Calculated properties

Bi₂Se₂Te(100) in Immm, 10.6 Å slab; rev-vdW-DF2; electron affinity: 4.72 eV
Ga2GeSe in I-42d, (110) surface, 8.1 Å film; HISS; electron affinity: 3.74 eV